Simulation summary

RPBE//r2SCAN+rVV10 gives the reaction Cl(g) → Cl(surface) on Cl-covered Si(100) at 1.7 Cl atoms/nm², starting from the clean p(2×2) buckled-dimer surface (1.18 nm² surface cell) (remark: r2SCAN+rVV10 missed its lab check on metals) a coverage-averaged reaction energy, 0 → this coverage of -3.67 eV. rev-vdW-DF2//r2SCAN+rVV10 predicts that the reaction OH(surface) + 1/2 Cl2(g) → Cl(surface) + 1/2 O2(g) + 1/2 H2(g) on hydroxylated monoclinic ZrO2(-111) with a bridging OH coverage of 4.5 per nm², in which 3.0 OH per nm² have been replaced by Cl (1.33 nm² surface cell) (remark: not checked against measurements) has a coverage-averaged reaction energy, 0 → this coverage of 1.13 eV. RPBE//r2SCAN+rVV10 predicts that the reaction Cl(g) → Cl(surface) on initially bare cubic TaN(100), after adsorbing 1.3 Cl per nm² (0.77 nm² cell) (remark: not checked against measurements; the starting surface has a lower form) has a coverage-averaged reaction energy, 0 → this coverage of -3.81 eV. RPBE//r2SCAN+rVV10 gives the reaction 1/2 N2(g) → N(surface) on N-covered NiAl(110) at a coverage of 17.3 N atoms/nm², starting from the clean surface (0.92 nm² surface cell) (remark: r2SCAN+rVV10 missed its lab check; a rebuilt layer, which a real surface needn't reach) a coverage-averaged reaction energy, 0 → this coverage of 0.07 eV and a ΔE_r averaged over the coverage interval starting at 13.0 nm⁻² and ending at this coverage of 0.38 eV. rev-vdW-DF2//r2SCAN+rVV10 gives the reaction O(g) → O(surface) on monolayer MoS2, after adsorbing 0.7 O per nm² (1.40 nm² cell) (remark: not checked against measurements) a coverage-averaged reaction energy, 0 → this coverage of -3.63 eV. RPBE//r2SCAN+rVV10 predicts that the reaction O(surface) + 2 HF(g) → 2 F(surface) + H2O(g) on fluorinated rutile SnO2(110) surface with 4.7 terminal and 4.7 bridging F atoms per nm², in which 2.3 O atoms per nm² are then each replaced by 2 F (1.29 nm² surface cell) (remark: not checked against measurements; a rebuilt layer, which a real surface needn't reach; sensitive to the slab's thickness) has a coverage-averaged reaction energy, 0 → this coverage of -0.25 eV and a ΔE_r averaged over the coverage interval starting at 1.6 nm⁻² and ending at this coverage of -0.96 eV. rev-vdW-DF2//r2SCAN+rVV10 gives the reaction Br(g) → Br(surface) on initially bare Al(110), after adsorbing 8.9 Br per nm² (0.90 nm² cell) (remark: r2SCAN+rVV10 missed its lab check; a rebuilt layer, which a real surface needn't reach) a coverage-averaged reaction energy, 0 → this coverage of -3.14 eV. RPBE//r2SCAN+rVV10 gives the reaction O(surface) + H2S(g) → S(surface) + H2O(g) on S-substituted amorphous InGaZnO4 (1.7 O/nm² replaced, initially bare surface) (1.16 nm² surface cell) (remark: not checked against measurements; one patch of a glass that a learned potential made) a coverage-averaged reaction energy, 0 → this coverage of -1.29 eV and a ΔE_r averaged over the coverage interval starting at 0.9 nm⁻² and ending at this coverage of -1.21 eV. r2SCAN+rVV10 predicts that the reaction HF(g) → HF(surface, split or whole) on β-Si3N4(0001) with 6.0 F and 6.0 NH per nm², after adsorbing 0.7 HF per nm² (1.50 nm² cell) (remark: not checked against measurements) has a coverage-averaged reaction energy, 0 → this coverage of -0.39 eV. RPBE//r2SCAN+rVV10 gives the reaction O(surface) + 2 HBr(g) → 2 Br(surface) + H2O(g) on HfO2 (amorphous, initially bare) after 2-for-1 substitution of Br for O at 5.0 O sites per square nanometer (1.20 nm² surface cell) (remark: not checked against measurements; a rebuilt layer, which a real surface needn't reach; one patch of a glass that a learned potential made) a coverage-averaged reaction energy, 0 → this coverage of -0.60 eV and a ΔE_r averaged over the coverage interval starting at 2.5 nm⁻² and ending at this coverage of -0.27 eV. RPBE//r2SCAN+rVV10 gives the reaction OH(surface) + 1/2 Cl2(g) → Cl(surface) + 1/2 O2(g) + 1/2 H2(g) on 4H-SiC(0001) with 1.0 Cl atoms/nm² in place of OH in an initial monolayer of one OH per surface Si (0.98 nm² surface cell) (remark: r2SCAN+rVV10 missed its lab check on metals; on the hexagonally stacked one of this polytype's two terraces; the starting surface has a lower form) a coverage-averaged reaction energy, 0 → this coverage of 1.94 eV. r2SCAN+rVV10 gives the reaction 1/2 H2(g) → H(surface) on H/ZnO(10-10) (wurtzite, 4.5 H nm⁻² on the clean surface) (1.34 nm² surface cell) (remark: not checked against measurements) a coverage-averaged reaction energy, 0 → this coverage of -0.21 eV and a ΔE_r averaged over the coverage interval starting at 1.5 nm⁻² and ending at this coverage of -0.17 eV.